{"formula": "the product complex of the gas-phase abstraction NiCl2 + SiCl3 → NiCl + SiCl4", "case": "doublet", "xc": "ωB97X-D3(BJ)", "entropy relative to the separated reactants at 298 K and 1 bar [J/(mol K)]": -151.0, "d(Ni–Cl) of the additional bond between the reactants [Å]": 2.40, "Mayer bond order of the additional Ni–Cl bond between the two reactants": 0.32, "d(Ni–Si) of the additional bond between the reactants [Å]": 2.51, "Mayer bond order of the additional Ni–Si bond between the two reactants": 0.27, "q_Hirshfeld (first reactant fragment) [e]": -0.29}
{"formula": "dissociation of adsorbed NH3 to adsorbed NH2 and H on Ir(211) with 1.6 preadsorbed acetylacetonate ligands per nm²", "case": "1.82 nm² cell, acac: acetylacetonate", "xc": "harmonic transition-state theory on optB88-vdW//rev-vdW-DF2", "remark": "the same calculation in rev-vdW-DF2 missed its lab check on clean surfaces' barriers; the layer has a lower arrangement that the search missed; counts from the reactant's rearranged layer; the search may have missed a lower arrangement of the layer; any barrier to entering the layer is left out", "log10(sr) at 300 °C, with sr the reactive sticking coefficient without blocking by the layer": -0.3}